Simulation summary

[r2SCAN+rVV10] chalcopyrite CdSnAs2 (space group I-42d), temperature: 600: four-phonon scattering rate of heat-carrying phonons normalized to their total rate at 600 K (Boltzmann equation, r2SCAN functional) = 31.8 %, phonon MFP at 50% of cumulative κ_L at 600 K from the Boltzmann transport equation with r2SCAN = 93.2 nm
[r2SCAN] Sc2SeSi (space group No. 141), temperature: 600: four-phonon scattering rate of heat-carrying phonons normalized to their total rate at 600 K (Boltzmann equation, r2SCAN functional) = 16.1 %, phonon MFP at 50% of cumulative κ_L at 600 K from the Boltzmann transport equation with r2SCAN = 15.9 nm